Computed values

ωB97M-V//ωB97X-D3(BJ) gives the fragmentation of gaseous NClBr⁺ to NCl⁺ and a neutral Br atom (remark: not checked against measurements) a D(0 K) of 2.38 eV.
ωB97M-V//ωB97X-D3(BJ) gives the gas-phase dissociation mmp⁺ (rearranged) → CH3OCH2C(O)CH3 + CH3⁺ (parent molecule: 1-methoxy-2-methyl-2-propoxyl radical) (remark: not checked against measurements) a D(0 K) of 4.51 eV.
ωB97M-V//ωB97X-D3(BJ) gives the reaction ScCl₃(AsH₃)⁺(g) → ScCl₃⁺(g) + AsH₃(g) (remark: not checked against measurements) a D(0 K) of 1.80 eV.
ωB97M-V//ωB97X-D3(BJ) gives the fragmentation [OH]⁺ → [O]⁺ + H (gas phase) (remark: not checked against measurements) a D(0 K) of 5.20 eV.
ωB97M-V//ωB97X-D3(BJ) gives the fragmentation [SeO]⁺ → [Se]⁺ + O (gas phase) (remark: not checked against measurements) a D(0 K) of 4.00 eV.
ωB97M-V//ωB97X-D3(BJ) predicts that the gas-phase dissociation GeH3(OtBu)⁻ → GeH2(OtBu)⁻ + H (remark: not checked against measurements; the ion is at best metastable) has a D(0 K) of 0.98 eV.
ωB97M-V//ωB97X-D3(BJ) predicts that gas-phase bond cleavage in POCl₃⁻ yielding PCl₃ + O⁻ (remark: not checked against measurements) has a D(0 K) of 5.33 eV.
ωB97M-V//ωB97X-D3(BJ) gives the gas-phase dissociation Si(nPr)Cl2⁺ → SiCl2⁺ + nPr (remark: not checked against measurements) a D(0 K) of 4.53 eV.
ωB97M-V//ωB97X-D3(BJ) gives the gas-phase dissociation CuH(vtms)⁺ (rearranged) → CuH + SiMe3(vinyl)⁺ (vtms: vinyltrimethylsilane) (remark: not checked against measurements) a D(0 K) of 2.77 eV.
ωB97M-V//ωB97X-D3(BJ) predicts that the dissociation of gaseous FeI₂(CO)₂⁻ into FeI₂(CO)⁻ and CO (remark: not checked against measurements) has a D(0 K) of 0.65 eV.
ωB97M-V//ωB97X-D3(BJ) predicts that the gas-phase dissociation WCl5(OEt)⁻ → WCl5⁻ + OEt (remark: not checked against measurements; far from the other functionals; a structure keeps a stray imaginary mode) has a D(0 K) of 3.00 eV.
ωB97M-V//ωB97X-D3(BJ) gives WCl₃⁺ → Cl⁺ + WCl₂ in the gas phase (remark: not checked against measurements; a ground state's spin is unsure) a D(0 K) of 9.14 eV.
ωB97M-V//ωB97X-D3(BJ) predicts that the dissociation of ICl₂⁻ into ICl⁻ and Cl in the gas phase (remark: not checked against measurements) has a D(0 K) of 2.81 eV.
ωB97M-V//ωB97X-D3(BJ) predicts that the gas-phase dissociation InMe(O2CH)⁻ → In(O2CH) + CH3⁻ (remark: not checked against measurements) has a D(0 K) of 2.59 eV.
ωB97M-V//ωB97X-D3(BJ) gives the gas-phase dissociation MoO2Cl2(SMe2)⁺ (rearranged) → MoO2Cl(SMe2) + Cl⁺ (remark: not checked against measurements) a D(0 K) of 7.93 eV.
ωB97M-V//ωB97X-D3(BJ) gives the gas-phase dissociation nBuNH2⁺ → CH3CH2CH2CH2NH + H⁺ (parent molecule: butylamine) (remark: not checked against measurements) a D(0 K) of 9.08 eV.
ωB97M-V//ωB97X-D3(BJ) predicts that the gas-phase dissociation BuPO3H2⁺ (rearranged) → CH2CH2P(O)(OH)2⁺ (rearranged) + C2H5 (parent molecule: butylphosphonic acid) (remark: not checked against measurements) has a D(0 K) of 2.72 eV.
ωB97M-V//ωB97X-D3(BJ) gives the gas-phase dissociation Ru(CO)2(CNMe)⁺ → Ru(CO)2 + CNMe⁺ (CNMe: methyl isocyanide) (remark: not checked against measurements; unsure, as CCSD(T) disagrees) a D(0 K) of 6.96 eV.
ωB97M-V//ωB97X-D3(BJ) gives the gas-phase dissociation GeMe3(CF3)⁺ → GeMe3⁺ + CF3 (remark: not checked against measurements) a D(0 K) of 0.40 eV.
ωB97M-V//ωB97X-D3(BJ) gives the gas-phase dissociation BMeI⁻ → BI + CH3⁻ (remark: not checked against measurements) a D(0 K) of 4.03 eV.
ωB97M-V//ωB97X-D3(BJ) predicts that the gas-phase dissociation Ni(CO)3(py)⁺ → Ni(CO)2(py)⁺ + CO (py: pyridine) (remark: not checked against measurements; far from the other functionals; the double hybrid and the other functionals disagree) has a D(0 K) of 0.57 eV.
ωB97M-V//ωB97X-D3(BJ) gives NCl⁻ → Cl⁻ + N (gas phase) (remark: not checked against measurements; the ion is at best metastable) a D(0 K) of -0.07 eV.
ωB97M-V//ωB97X-D3(BJ) gives SiF₂BrI⁺ → F⁺ + SiFBrI in the gas phase (remark: not checked against measurements) a D(0 K) of 13.85 eV.
ωB97M-V//ωB97X-D3(BJ) predicts that the gas-phase dissociation i-Si4H10⁻ → Si(SiH3)3⁻ + H (remark: not checked against measurements) has a D(0 K) of 1.10 eV.
ωB97M-V//ωB97X-D3(BJ) gives the gas-phase dissociation MoEtCl4⁺ (rearranged) → MoEtCl3⁺ (rearranged) + Cl (remark: not checked against measurements) a D(0 K) of 2.58 eV.
ωB97M-V//ωB97X-D3(BJ) gives AlCl(SH)⁺ → Cl⁺ + Al(SH) in the gas phase (remark: not checked against measurements) a D(0 K) of 8.78 eV.
ωB97M-V//ωB97X-D3(BJ) gives the gas-phase Br-loss channel [AsOBr₃]⁺ → [AsOBr₂]⁺ (isomerized) + Br (remark: not checked against measurements) a D(0 K) of 0.88 eV.
ωB97M-V//ωB97X-D3(BJ) gives the gas-phase dissociation TiEt⁺ (rearranged) → Ti⁺ + C2H5 (remark: not checked against measurements; unsure, as CCSD(T) disagrees) a D(0 K) of 2.55 eV.
ωB97M-V//ωB97X-D3(BJ) gives the gas-phase dissociation SiEt2Cl2⁺ → SiEt2Cl + Cl⁺ (remark: not checked against measurements) a D(0 K) of 8.47 eV.
ωB97M-V//ωB97X-D3(BJ) gives the gas-phase dissociation LaCl2(OiPr)⁻ → LaCl2 + OiPr⁻ (remark: not checked against measurements) a D(0 K) of 4.31 eV.
ωB97M-V//ωB97X-D3(BJ) predicts that the gas-phase dissociation Rh(EtCp)(C2H4)2⁺ → Rh(EtCp)(C2H4) + C2H4⁺ (remark: not checked against measurements) has a D(0 K) of 5.16 eV.
ωB97M-V//ωB97X-D3(BJ) predicts that gas-phase bond cleavage in SnF₂(OH)⁻ yielding SnF(OH) + F⁻ (remark: not checked against measurements) has a D(0 K) of 3.09 eV.